Computed values

We ran PET-OMat-S (machine-learned potential) on CrWN2 (space group #187) (biaxially strained by -1.5% in the (0001) plane) and found that its energy relative to the unstrained structure is 7.840 meV/atom and its direction-averaged in-plane stress σ_ip (positive for tension) is -8.825 GPa.
We ran optB88-vdW on Hf3TiSe8 (space group C2/m) (+4.5% shear strain between [100] and [010]) and found that its energy relative to the unstrained structure is 1.806 meV/atom and its σ_shear is 0.517 GPa.